With DFT-LDA, we obtain for trigonal MgSnSeTe (P3m1, #156) a computed band gap of 0.00 eV.
With WC, we obtain for rhombohedral SnCN₂ (R-3m, #166) (same cell size and shape as ZnCN₂) a computed band gap of 0.00 eV.
Calculations on monoclinic Bi₂YInO₆ (Pc, #7) ((001) in-plane biaxial strain of -1.2%) with r2SCAN meta-GGA yield a computed band gap of 3.42 eV.
Calculations on trigonal Mg₃Cd₂ZnO₆ (P3m1, #156) with M06-SX yield a computed band gap of 1.54 eV.
With HSE06 hybrid DFT, we obtain for tetragonal TiWSi₄ (P4/nmm, #129) a computed band gap of 0.00 eV.
With evGW0@r²SCAN, we obtain for cubic NaBaTiBiO₆ (F-43m, #216) (biaxially strained by +1% in the (001) plane, cell otherwise fixed) a computed band gap of 2.54 eV.
Calculations on triclinic InAl₄AsPSb₃ (P1, #1) (P1 ordered phase, 80% dissimilar pairs) with MS1 yield a computed band gap of 1.12 eV.
Calculations on orthorhombic NiPt₃Se₄ (Fmmm, #69) with HSE06 hybrid DFT (remark: doubtful) yield a computed band gap of 0.73 eV.
Calculations on Fe4CoIn2 (R-3m) with DFT-LDA yield a computed band gap of 0.00 eV.
Calculations on Ga5Al3Se7S (P3m1) with DSH yield a computed band gap of 2.17 eV.
Calculations on K4Na2SbBi (P-6m2) (-2.4% uniaxial strain along [1-100]) with GW (G0W0 from HSE06) yield a computed band gap of 0.87 eV.
With DD-r²SCANH, we obtain for PSF3 (Pmn21) (at 6 GPa) a computed band gap of 8.28 eV.
Calculations on tetragonal Cs₅AuO₂Te (P4/mmm, #123) (uniaxial strain ∥ [001]: +1.5%) with ωB97X yield a computed band gap of 6.22 eV.
With HSE06 hybrid DFT, we obtain for rhombohedral Sc₂AsTe (R-3m, #166) a computed band gap of 0.00 eV.
Calculations on orthorhombic Zn₅CdSnO₈ (Immm, #71) with HSE06 hybrid DFT yield a computed band gap of 2.17 eV.
Calculations on cubic WMo₁₅ (Pm-3m, #221) with r2SCAN meta-GGA yield a computed band gap of 0.00 eV.
With GGA-PBEsol, we obtain for monoclinic Cu₃Fe₂Co (Pm, #6) (under 4 GPa pressure) a computed band gap of 0.00 eV.
With HSE06 hybrid DFT, we obtain for CsInBiH (P3m1) (-2% biaxial strain in the (0001) plane) (remark: doubtful) a computed band gap of 0.63 eV.
Calculations on Ag2TlInS4 (I-4) with HSE06 hybrid DFT yield a computed band gap of 0.89 eV.
With AM05, we obtain for cubic NbV₄Ni (F-43m, #216) a computed band gap of 0.00 eV.
With r2SCAN meta-GGA, we obtain for monoclinic FeI₃ (C2/m, #12) a computed band gap of 0.55 eV.
With HSE06 hybrid DFT, we obtain for Cu6BiSbSe8 (Amm2) (+3.6% biaxial strain in the (001) plane) a computed band gap of 0.00 eV.
Calculations on ZnO (Pm-3m) with HSE06 hybrid DFT (remark: doubtful) yield a computed band gap of 0.80 eV. When ZnO (hexagonal) is measured, the band gap is 3.3 eV (4 K, direct).
With DFT-LDA, we obtain for orthorhombic ZrBi₂Sb (Cmc2₁, #36) a computed band gap of 0.00 eV.